Calculated properties

Boltzmann equation in r2SCAN+U predicts that Mg4VO5 [R-3m] (temperature: 300) (remark: without scattering by spins) has an average lattice thermal conductivity at 300 K (r2SCAN+U) of 27.0 W/mK, a lowest directional κ_L at 300 K (r2SCAN+U, phonon BTE) of 19.11 W/mK and a lattice thermal conductivity anisotropy κ_max/κ_min at 300 K (r2SCAN+U, BTE) of 1.62.

G₀W₀@HSE06 with spin-orbit coupling gives Ti2SeS3 [P-3m1] (start: HSE06) a class margin from G₀W₀ quasiparticle energies of 0.47 eV and a signed inversion gap at the G0W0 level (negative when bands are inverted) of 0.47 eV.